First-principles data

Calculations on the band of the Si-O stretch of O bonded to Hf and Si (mixed with the Hf-O stretch of O bonded to Hf and Si; one mode per cell) at the reacting site before the step O-H* + O-HfI3* → (O)2HfI2* + HI (earlier: HfI4 binds at O-H and loses I as HI) on SiO2 (amorphous, surface OH: 4.1 nm⁻²) (cell covering 1.5 square nanometres) with DFT-PBEsol (remark: not checked against measurements; one small patch, and a learned potential made the glass; rough, from few k-points) yield an infrared intensity (per cell, summed over both in-plane directions) of 600 km/mol.